Q: What does r²SCAN give for an In atom (bonded to 6 O; 3.88 Å from the defect) at interstitial H (charge -1; as H on metal; nearest metals Zn at 1.6 Å, Zn at 1.7 Å, In at 2.9 Å, In at 3.3 Å and Zn at 3.6 Å) in In-Zn-O in the amorphous phase (In:Zn at. ratio 2:1) (remark: such values missed their lab check, which had only other elements; a learned potential made the glass; usually not the lowest form at this charge; includes a lasting rearrangement of the glass)?
A: The ¹¹⁵In C_Q is 111 MHz and the quadrupolar asymmetry parameter ηQ is 0.32.

Q: What does DD-PBE0 on HSE06 geometries give for the yttrium-aluminum pair (Y_{Zr}–Al_{Zr}) in HfZrO4 (Pc, no. 7) (polar orthorhombic phase, Hf and Zr in alternate (001) planes, charge -1, spin 1/2, about C1 symmetry, nucleus: Zr with 7 O at 2.06 to 2.25 Å, 3.6 Å from the atom with the most spin) (remark: this charge is never the stable one; the isotropic part is numerically unsure by about 3 MHz; the isotropic part lacks core polarization)?
A: The ⁹¹Zr isotropic hyperfine coupling constant is 4.90 MHz.

Q: What does G0W0@ωB97X-D3(BJ)//ωB97X-D3(BJ) give for gaseous Ni(OAc)2 (name: bis(acetato)nickel) (remark: not checked against measurements; a ground state's spin is unsure)?
A: The ionization energy of occupied level 31, counted from the highest, degenerate levels grouped is 33.5 eV.

Q: What does r²SCAN give for the oxygen-oxygen pair (O_{Se}–O_{Se}) in 2H-WSe2 (P6_3/mmc, no. 194) (2H polytype, at the measured lattice, charge 0, D3h symmetry, local vibrational mode: the 3rd highest of 4, shared by the defect's O and O, 2-fold degenerate)?
A: The harmonic isotopic frequency shift on replacing ¹⁶O with ¹⁸O at both O sites of the defect is -25.6 cm-1.

Task: estimate the HSE06 result for C on O's site near the interface of amorphous HfO2 on amorphous In3GaZn2O8 (2.5 Å into the amorphous In3GaZn2O8 from interface 1) (remark: one site in one model; one charge is only metastable; the glass itself may hold the carrier; includes a wider rearrangement of the stack; this method missed its lab check).
Answer: +1/0 CTL referenced to the VBM of amorphous In3GaZn2O8 3.06 eV and 0/-1 CTL referenced to the VBM of amorphous In3GaZn2O8 2.96 eV

Q: What does HSE06 + one-dimensional multiphonon theory give for Te on O's site in bixbyite In2O3 (Ia-3) (net spin 0 μB at charge +6 and 1 μB at charge +5, in a metastable form at charge +6) (remark: it has rearranged away from the named sites; a lower state was found; one charge is never the lowest (negative U); an unsure charge correction; one vibration describes it poorly; from an extrapolated curve; other routes probably dominate; such values missed their lab check badly, and real capture can be far faster)?
A: The electron trapping cross-section at 300 K, direct multiphonon mechanism, trap charge +6 before capture is 2.7e-16 cm², the electron trapping cross-section at 150 K, direct multiphonon mechanism, trap charge +6 before capture is 3.6e-17 cm², the electron trapping cross-section at 450 K, direct multiphonon mechanism, trap charge +6 before capture is 5.8e-16 cm², the electron capture coefficient Cn at 300 K by direct multiphonon capture, initial charge state +6 is 6.9e-09 cm³/s and the apparent activation energy for thermally activated electron capture, from σn(T) near 300 K, capture at charge +6 is 0.06 eV.

Task: estimate the PBEsol on rescaled r2SCAN geometries result for a free-standing (110) slab, 0.42 nm thick, of AuAl2 (Fm-3m, no. 225) (2-layer slab at 300 K, current in the [001] direction) (remark: not checked against measurements).
Answer: ballistic electrical conductance per unit transverse length 3.70 G₀/nm, specific ballistic conductance Gb/A 0.676 ×10¹⁵ S/m², specific ballistic conductance (G/A) divided by its bulk value 0.911 and relative conductivity σ/σ_bulk (constant-τ approximation, same τ for both) 0.766

Q: What does binary-encounter-Bethe (BEB) theory on Hartree-Fock orbitals with an ωB97M-V threshold give for gaseous Zn(OAc)2 (name: bis(acetato)zinc) (remark: this method missed its lab check)?
A: The peak electron-impact total ionization cross section (TICS) is 15.8 Å².

Task: estimate the r²SCAN result for MoP (P-6m2) (WC-type structure, in shear on (0001) along [2-1-10], other stresses relaxed).
Answer: G (small strain) 175 GPa

Q: What does r2SCAN with half a core hole give for an O atom (neighbours Ga at 1.88 Å (which has 4 O), Ga at 2.01 Å (4 O), Zn at 2.07 Å (4 O), In at 2.24 Å (5 O); 2.52 Å from the defect) at an O vacancy (charge +2; the missing O was bonded to 2 Ga and 1 Zn; nearest metals Ga at 1.8 Å, Zn at 1.9 Å, Ga at 2.7 Å, Ga at 2.7 Å and Ga at 3.4 Å) in amorphous In-Ga-Zn oxide (In:Ga:Zn = 2:1:1) (remark: such values missed their lab check; a learned potential made the glass)?
A: The O K-edge absorption onset shift relative to the same atom without the defect is 0.49 eV and the O K-edge XAS centroid shift vs. the same atom in the defect-free structure is -0.37 eV.

Task: estimate the finite-field PBEsol result for those unreacted O-H bonds that were held in place (5 per cell) around the step O-H* + SiH2I2 → O-SiH2I* + HI on α-cristobalite SiO2(101) slab bearing 4.9 single silanols (≡Si-OH) per square nanometer of surface (lateral cell size 1.6 nm²) (remark: not checked against measurements; the product may have lower forms; each bond is taken as a local mode).
Answer: total IR int. of their str. modes (after step, out-of-plane E-field) 36 km/mol

Q: What does r²SCAN give for Zn2SnO4 (P4122) doped with In on 3.12% of the Zn sites (7.7×10²⁰ cm⁻³) (periodic neutral doping, 6 O neighbour shell, cell fixed at the r2SCAN lattice of the undoped host, site symmetry 2) (remark: not checked against measurements; another form is close in energy, and other methods may prefer it)?
A: The mean bond distance between the indium atom and its first neighbours is 2.159 Å, the shortest bond length around In is 2.113 Å, the largest first-shell In–neighbor separation is 2.213 Å, the off-site displacement of the indium atom is 0.00 Å, the average nearest-neighbor distance of the replaced atom in the undoped crystal is 2.123 Å and the mean stress-free linear lattice strain is 0.305 %.

Q: What does r²SCAN give for an NbOI2-type monolayer of NbOCl2 (at -2% biaxial strain, in a form with no polar shift, on the polar form's lattice) (remark: not checked against measurements)?
A: The energy difference ΔE (this structure minus the polar one) is 1.01 meV per 8-atom cell.

Task: estimate the PBEsol on r2SCAN geometries result for cobalt interstitial in amorphous SrTiO3 (+2 charge state, average over supercells) (remark: not checked against measurements; a learned potential made the glass).
Answer: migration barrier over 10 Å from the lowest-energy site 1.92 eV

Q: What does HSE06 give for Al on Si's site near the interface of Si3N4 on the polar faces of Al0.25Ga0.75N (2.6 Å into the amorphous Si3N4 from interface 1, the metal face, (0001), of Al0.25Ga0.75N against Si3N4, at a site bonded to 4 N) (remark: one site in one model; involves a charge at which the stack's own anions bond to each other; the defect moves or rebonds away from this site; not converged with the cell's size; this method missed its lab check)?
A: The +1/-1 CTL referenced to the VBM of amorphous Si3N4 is 0.52 eV and the E_CBM(a-Si3N4) − ε(+1/-1) is 3.92 eV.

Task: estimate the HSE06-D3(BJ)//r2SCAN+rVV10 result for the etch step (*N)2(*NH)SiCl + HCl(g) + H2O(g) → (*N)(*NH)SiCl2 + *NH + H2O(g) (HCl breaking the Si-N back bond (to *N), with H2O as the proton's relay) on β-Si3N4(0001) with 6.0 × 10¹⁴ NH2/cm² and 6.0 × 10¹⁴ NH/cm² (periodic slab with a lateral area of 1.50 nm²).
Answer: calculated initial thin-slab band gap including surface states 4.36 eV, highest occupied orbital energy of the initial slab on the absolute vacuum scale -5.13 eV, slab LUMO energy vs. vacuum before the reaction step -0.77 eV, calculated gap between the highest occupied and lowest unoccupied levels of the thin slab, surface states included, after the step and loss of any gaseous product 4.58 eV, highest occupied orbital energy ε_HOMO of the slab relative to E_vac (post-step, any volatile product removed) -5.48 eV and position of the slab's lowest empty electronic level after the step and loss of any gaseous product (vacuum level set to zero) -0.91 eV